We ran DFT-HSE06 on LaSb3O9 in Cmcm and found that its electronic contribution to the dielectric constant is 3.73, its real part of the refractive index is 1.93, its refractive index anisotropy (Δn) is 0.052, its sub-bandgap reflectance is 0.101 and its electronic polarisability is 19.6 Å³ per formula unit.